Computed values

We ran r2SCAN on Ga3BN2P2 [P-4m2] and found that its volume is 13.4 Å³/atom.
We ran LDA on scandium gallium nitride (Sc₃GaN) [P6₃/mmc] and found that its volume is 16.2 Å³/atom.
We ran SevenNet-0 (machine-learned potential) on Sc₂AsTe [R3m] and found that its volume is 23.3 Å³/atom.
We ran PET-OMat-S (machine-learned potential) on the Nb-Ni compound Nb₃Ni₂ [I4/mmm] and found that its volume is 15.2 Å³/atom.
When magnesium zinc oxide (MgZn₃O₄) [P4̄3m] (at 6 GPa) is calculated with PBEsol, the volume is 11.4 Å³/atom.
When the Nb-V-Au compound NbVAu₂ [P4/mmm] (+1.5% biaxial strain in the (110) plane) is calculated with optPBE-vdW, the volume is 17.0 Å³/atom.
When the Hf-Ta-Ir compound HfTaIr₂ [Pm] is calculated with SG4, the volume is 16.7 Å³/atom.
We ran SCAN on Zn₂Mg₂SSe₃ [P3m1] and found that its volume is 23.4 Å³/atom.
When Al₃NAs₂ [I4̄m2] (at 16 GPa) is calculated with PBEsol, the volume is 15.4 Å³/atom.
We ran PBEsol on hafnium aluminum silicide (Hf₂AlSi₂) [C2/m] and found that its volume is 16.4 Å³/atom.
When MgZn3SeTe3 [R3m] is calculated with LDA, the volume is 27.1 Å³/atom.
We ran r2SCAN on antiperovskite InTi₃N (+1% biaxial strain in the (001) plane) and found that its volume is 14.6 Å³/atom.